Calculated properties

| Formula | Case | Method | Remark | Result |
|---|---|---|---|---|
| freestanding (100)-oriented monoclinic ZrO2 (P21/c) thin film with a thickness of 6 cation layers | +1.5% equibiaxial strain, adsorbate-free | r²SCAN on r²SCAN+rVV10 geometries | not checked against measurements | surface energy per unit area (mean of both faces, relative to the equally strained crystal) 1.68 J/m²; relative energy (unstrained monoclinic P21/c bulk taken as zero) 510.4 meV per cation; bulk energy difference ΔE (equally strained parent crystal minus unstrained monoclinic P21/c) 12.3 meV per cation; absolute vacuum-level difference between the two surfaces 0.00 eV |
| freestanding (011)-oriented monoclinic HfO2 (P21/c) thin film with a thickness of 8 cation layers | 2 O removed per 37 Å² of each surface, with 2 F added in place of each | one-shot HSE06 on r²SCAN+rVV10 orbitals and geometries | not checked against measurements | surface energy per unit area (mean of both faces, relative to the crystal and free HF and H2O at 0 K) -0.48 J/m²; total energy referenced to the monoclinic (P21/c) bulk crystal and isolated HF and H2O at T = 0 K -140.2 meV per cation; energy of the exchange reaction between the bare film and HF, evolving H2O, per O replaced by 2 F (negative if exothermic) -2.439 eV; ionization potential change ΔI compared with the bare slab (bulk valence band top to vacuum level, both faces averaged) 3.39 eV |
| slab model of the tetragonal Hf0.5Zr0.5O2 (001) surface (P42/nmc, free-standing, 12 cation layers) | 3.6 x 3.6 x 5.2 Å reference cell for hkl, interleaved Hf and Zr planes, uncovered surfaces | r²SCAN+rVV10 | not checked against measurements | surface energy per unit area (mean of both faces) 1.70 J/m²; energy above the bulk monoclinic (P21/c) polymorph 321.8 meV per cation; parent-crystal ΔE vs. bulk monoclinic (P21/c) 94.5 meV per cation; absolute vacuum-level difference between the two surfaces 0.00 eV |